formula & space group & system & functional & remark & result \\
\hline
W₂CoPtP₂ & Pmn2₁, orthorhombic & -1.5% biaxial strain in the (001) plane, other dimensions held & DFT (PBE) & - & electronic density of states near the Fermi level (within about 0.4 eV) 0.604 states/eV per atom; strain energy per atom 10.79 meV/atom; half-trace of the in-plane stress tensor (compression negative) -8.731 GPa \\
MnFe₂CoNi₈ & P4mm, tetragonal & - & DFT-LDA & - & electronic density of states near the Fermi level (within about 0.4 eV) 0.990 states/eV per atom; spin polarization around the Fermi energy -27.61 %; maximum site-projected spin moment 3.053 μB \\
Ti₅Ga₄ & P6₃/mcm, hexagonal & +3% uniaxial strain along [0001] & DFT (PBEsol) & - & electronic density of states near the Fermi level (within about 0.4 eV) 1.069 states/eV per atom; strain energy per atom 7.360 meV/atom; σ (uniaxial, tension positive) 5.417 GPa \\
Ir2Hg2O7 & Fd-3m & - & DFT (PBE) & doubtful: the average over energy may be far from the value at the Fermi level itself, and can even change the other way & electronic density of states near the Fermi level (within about 0.4 eV) 0.581 states/eV per atom \\
NaY₂Zn₈In & Pmm2, orthorhombic & - & DFT-LDA & - & electronic density of states near the Fermi level (within about 0.4 eV) 0.480 states/eV per atom \\
Ta₄NbWCN₅ & Pm, monoclinic & - & BLYP & - & electronic density of states near the Fermi level (within about 0.4 eV) 0.150 states/eV per atom \\
PdNi₆AuIn₄ & Pmm2, orthorhombic & - & DFT (PBE) & - & electronic density of states near the Fermi level (within about 0.4 eV) 0.755 states/eV per atom \\
NbW₃S₈ & P-6m2, hexagonal & at 1 GPa & GFN1-xTB (tight binding) & - & electronic density of states near the Fermi level (within about 0.4 eV) 0.257 states/eV per atom \\
LaRu3GeSi & P6/mmm & - & DFT (PBEsol) & - & electronic density of states near the Fermi level (within about 0.4 eV) 0.860 states/eV per atom; E − E(P-6c2 ordering) -4.919 meV/atom \\
MoAl₂ & I4₁/amd, tetragonal & +1% biaxial strain in the (001) plane & DFT (PBEsol) & - & electronic density of states near the Fermi level (within about 0.4 eV) 0.795 states/eV per atom \\
Mn2IrPd & C2/m & - & revPBE & - & electronic density of states near the Fermi level (within about 0.4 eV) 0.940 states/eV per atom; maximum site-projected spin moment 3.167 μB \\
C₅Si₇ & P3m1, trigonal & +3.6% shear strain between [1-100] and [0001] & GFN1-xTB (tight binding) & - & electronic density of states near the Fermi level (within about 0.4 eV) 0.149 states/eV per atom; strain energy per atom 3.863 meV/atom; shearing stress (τ) 2.728 GPa \\
W₃ReS₄Se₄ & P3m1, trigonal & +2% biaxial strain in the (0001) plane & GFN1-xTB (tight binding) & - & electronic density of states near the Fermi level (within about 0.4 eV) 0.222 states/eV per atom \\
TiNb3O8 & Immm & -1% biaxial strain in the (001) plane & r²SCAN+rVV10 & - & electronic density of states near the Fermi level (within about 0.4 eV) 0.321 states/eV per atom \\
VWTi2O8 & Pmmm & - & DFT (PBEsol) & doubtful: the average over energy may be far from the value at the Fermi level itself, and can even change the other way & electronic density of states near the Fermi level (within about 0.4 eV) 0.478 states/eV per atom; spin polarization around the Fermi energy 34.65 % \\
ordered PtGe₀.₁₂₅Si₀.₈₇₅ & Pm, monoclinic & +4.5% shear strain between [100] and [001] & WC & - & electronic density of states near the Fermi level (within about 0.4 eV) 0.259 states/eV per atom \\